Calculated properties

According to a calculation of effective masses (r2SCAN on HSE06's structure, without spin-orbit coupling), BaLa4Ti4O15 (space group P3c1) has a hole mass in the lightest direction of 5.28 mₑ, a hole mass in the heaviest direction of 7.61 mₑ, a density-of-states mass of the holes of 12.44 mₑ, a holes' distance to the next band at their edge of 0.04 eV, a holes' least distance to the next band, among the states near their edge of 0.00 eV and a distance from the holes' edge to the other spin's of 0.00 eV. According to r2SCAN+U+rVV10, MgTiF6 (space group R-3) has a hole mass in the lightest direction of 9.98 mₑ, a hole mass in the heaviest direction of 14.8 mₑ, a distance from the holes' edge to the other spin's of 0.00 eV and a holes' distance to the next band at their edge of 0.03 eV.